| Formula | System | Theory | Remark | Mean Hf-O bond length between it and the substrate before the kick [Å] | Hf–Br internuclear separation for the bond holding it to the surface before the recoil is applied [Å] | Average intra-group Hf-Br bond length before the kick [Å] | net charge of the group from Bader analysis before the impulse [e] | Initial Bader charge of the Hf recoil atom [e] | Average Bader charge on the bonded Br neighbours prior to recoil [e] |
|---|---|---|---|---|---|---|---|---|---|
| a-HfO₂ with OH at 6.7 per nm², then bromine-substituted (Br for OH, 6.7 per nm²) | recoil ejection of HfBr2 from the surface, outward normal recoil direction for the entire HfBr₂ unit, held by 2 Hf-O and 1 Hf-Br bonds to the surface, Hf 2.07 Å below the uppermost atom, 1.19 nm² slab at 0 K | r²SCAN | a learned potential made the glass | 2.06 | 2.65 | 2.49 | 1.19 | 2.33 | -0.59 |